Simulation summary

PBEsol+DMFT at 600 K with a fixed double counting predicts that Ti15FeC15N in R-3m, #166 (double counting: fixed, bands: pbesol, kelvin: 600) has a spectral weight on magnetic ions normalised to the total at the poorer edge of the DMFT energy gap, assigned 0 if there is no gap or a broad band sets it of 0.00 %. PBEsol+DMFT at 600 K predicts that the Cr-Ru-Ga-Al compound CrRu4Ga2Al in I4mm, #107 (double counting: following, kelvin: 600) has a spectral weight on magnetic ions normalised to the total at the poorer edge of the DMFT energy gap, assigned 0 if there is no gap or a broad band sets it of 0.00 %. PBEsol+DMFT at 600 K with a fixed double counting predicts that HfTi5N4 in C2/m has a spectral weight on magnetic ions normalised to the total at the poorer edge of the DMFT energy gap, assigned 0 if there is no gap or a broad band sets it of 0.00 %. r2SCAN+DMFT at 600 K with a fixed double counting predicts that the Mg-Zr-Fe-Co compound MgZrFe2Co2 in Imm2, #44 (double counting: fixed, bands: r2scan, kelvin: 600) has a spectral weight on magnetic ions normalised to the total at the poorer edge of the DMFT energy gap, assigned 0 if there is no gap or a broad band sets it of 0.00 %. PBEsol+DMFT at 600 K with a fixed double counting predicts that the Ti-Nb-Fe-Sn compound TiNb2Fe6Sn3 in Immm, #71 (double counting: fixed, bands: pbesol, kelvin: 600) has a spectral weight on magnetic ions normalised to the total at the poorer edge of the DMFT energy gap, assigned 0 if there is no gap or a broad band sets it of 0.00 %. r2SCAN+DMFT at 600 K with a fixed double counting predicts that MgFe2Ni3Sb3 (magnesium iron nickel antimonide) in I-4m2, #119 has a spectral weight on magnetic ions normalised to the total at the poorer edge of the DMFT energy gap, assigned 0 if there is no gap or a broad band sets it of 0.00 % and a DMFT average long-lived local moment per Fe atom of 2.64 μ_B. r2SCAN+DMFT at 600 K with a fixed double counting gives Co3GaC (cobalt gallium carbide) in Pm-3m, #221 a spectral weight on magnetic ions normalised to the total at the poorer edge of the DMFT energy gap, assigned 0 if there is no gap or a broad band sets it of 0.00 % and a DMFT average long-lived local moment per Co atom of 0.21 μ_B. r2SCAN+DMFT at 600 K with a fixed double counting predicts that K2Ti5Te8 (potassium titanium telluride) in P2/m, #10 (double counting: fixed, bands: r2scan, kelvin: 600) has a spectral weight on magnetic ions normalised to the total at the poorer edge of the DMFT energy gap, assigned 0 if there is no gap or a broad band sets it of 0.00 %.